Computed values

MnZn3 (space group Pm-3m) was studied in RPBE, where its near-Fermi-level density of states (DOS, window half-width ≈ 0.2 eV) equals 0.495 states/eV per atom, its Fermi velocity averaged over the Fermi surface equals 4.490 10⁵ m/s, its spin polarisation near the Fermi level equals 3.66 % and its maximum site-projected spin moment equals 2.186 μ_B. As measured, MnZn3 (α) has an ordered moment of 2.5 μB (for Mn, neutron diffraction).